First-principles data

* tetragonal Sr₄GaP₄ (P4₂/nmc): r²SCAN+rVV10 Sr-4d N(E_F) per eV per Sr atom 0.17, Ga-4s N(E_F) per eV per Ga atom 0.001, Ga-4p N(E_F) per eV per Ga atom 0.005, P-3p N(E_F) per eV per P atom 1.07
* La3Ru2Pd (P4/mmm): r²SCAN stiffness coefficient c11 136 GPa, stiffness coefficient c12 48.7 GPa, stiffness coefficient c13 68.7 GPa, stiffness coefficient c33 143 GPa, stiffness coefficient c44 13.2 GPa, stiffness coefficient c66 9.3 GPa
* orthorhombic Sr₂ZnGe₃ (Fmmm): r²SCAN g(E_F) 0.38 per eV per atom
* orthorhombic CaMn₂O₄ (Fddd): r²SCAN+U shifted to the HSE06 gap long-wavelength index of refraction 2.04, optical permittivity ε_opt 4.16, real part of the complex refractive index at 589 nm 2.10, birefringence Δn at long wavelengths 0.317, birefringence Δn at 589 nm 0.354, Abbe value 25 [experimental value: CaMn2O4 (marokite, Pbcm): refractive index = 2.1 (single crystal, at 589 nm, least principal value, approximate value)]